First-principles data

Sc4NiRh (C2/c) was studied in DFT-r2SCAN, where its bare conduction-electron plasma energy Ep equals 2.22 eV, its lowest of the three principal unscreened plasma energies equals 1.58 eV, its lowest bulk plasmon energy equals 12.05 eV, its −Re(ε)/Im(ε) at a wavelength of 633 nm equals 0.08, its solar absorptivity of the opaque material equals 45 % and its fraction of daylight transmitted by a 10-nm-thick film equals 33 %.
FeNi3Zn2 (P4/mmm) was studied in DFT-r2SCAN, where its L* equals 81, its a* equals 2, its color parameter b* equals 5 and its chroma C* equals 5.